Simulation summary

r²SCAN+U run on Sr₁₆Ti₈O₃₁ (P1̄) finished: atomic volume = 13.9 Å³/atom
r2SCAN run on Sc₃ZrSn (P2₁/m) finished: atomic volume = 22.9 Å³/atom
r2SCAN run on Na₂Zn₃GeP₄ (Cm) finished: atomic volume = 19.6 Å³/atom
r²SCAN+U run on SrNi₂TeO₆ (R3) finished: atomic volume = 12.0 Å³/atom
r2SCAN run on Cr₃Pt₁₂In (P4/mmm) finished: atomic volume = 15.2 Å³/atom
r2SCAN run on TiVFeRu (P4mm) finished: atomic volume = 13.4 Å³/atom
r²SCAN+rVV10 run on Rb₃Y₂PuSe₆ (C2/m) finished: atomic volume = 30.7 Å³/atom
r2SCAN run on NbZn₃Al₃ (R3̄m) finished: atomic volume = 16.9 Å³/atom